DFT results

We ran HSE06+D3(BJ) on neutral Nb<sub>Mo</sub> (next to 3 S and 3 Se) in Nb<sub>2</sub>Mo<sub>3</sub>S<sub>7</sub>Se<sub>3</sub> in Cm, monoclinic (45-atom supercell) (remark: doubtful: the average over energy may be far from the value at the Fermi level itself, and can even change the other way) and found that its mean density of states in a window of roughly ±0.4 eV centred on E<sub>F</sub> is 0.199 states/eV per atom. When neutral V<sub>Ru</sub> in RuWO<sub>5</sub> in Amm2, orthorhombic (28-atom supercell) is calculated with r2SCAN-L, the mean density of states in a window of roughly ±0.4 eV centred on E<sub>F</sub> is 0.252 states/eV per atom. We ran HSE06 on neutral V<sub>Ag</sub> (site 3 of 3) in Sc<sub>6</sub>Ag<sub>5</sub>Bi in Immm, orthorhombic (24-atom supercell) and found that its mean density of states in a window of roughly ±0.4 eV centred on E<sub>F</sub> is 0.603 states/eV per atom. When neutral V<sub>Pt</sub> (site 2 of 4) in Pt<sub>9</sub>Zn<sub>2</sub>In in P4/mmm, tetragonal (24-atom supercell) is calculated with HISS, the mean density of states in a window of roughly ±0.4 eV centred on E<sub>F</sub> is 0.542 states/eV per atom.